Task: estimate the MACE-MPA-0 (machine-learned potential) result for MnFeSi4 [P4/mmm].
Answer: mean atomic volume 12.9 Å³ per atom

Q: What does PBEsol give for hexagonal CdAuSb [P63mc]?
A: The lowest optical-branch frequency at the BZ center (negative for an imaginary mode) is 38.34 cm⁻¹.

Task: estimate the PBEsol result for Ca3Ti2O7 [Cmc21] (+1.5% biaxial strain in the (001) plane, other dimensions held).
Answer: total energy per atom referenced to zero strain 5.737 meV atom⁻¹ and avg. in-plane stress (+ = tension) 5.128 GPa

Q: What does r²SCAN give for tetragonal ordered Hf0.5Zr0.5CoCuZn [P-4m2] (remark: doubtful: it includes the strain energy of another functional's geometry)?
A: The ΔH_f is -0.19 eV/atom.

Q: What does HSEsol give for Cs2TiF2Cl4 [C2/m]?
A: The calculated direct gap E_g,dir is 3.529 eV and the median optical transition energy is 10.83 eV.

Task: estimate the WC result for CrPt5 [P4/mmm] (+1% biaxial strain in the (001) plane) (remark: doubtful).
Answer: maximum local spin moment 0.545 μ_B and magnetocrystalline anisotropy per atom (positive favours an easy axis over an easy plane) 0.025 meV atom⁻¹

Q: What does MACE-MPA-0 (machine-learned potential) give for rhombohedral Ti2ScN [R-3m]?
A: The G_H is 49.36 GPa, the VRH-averaged elastic modulus E is 130.8 GPa, the C11 is 257.1 GPa, the C12 is 75.10 GPa, the C13 is 52.91 GPa and the C33 is 247.3 GPa.

Task: estimate the GW (G0W0@PBEsol) result for orthorhombic ordered Sn0.5Ge0.5Se [Pmn21] (+1% uniaxial strain along [100]).
Answer: calculated direct gap E_g,dir 1.168 eV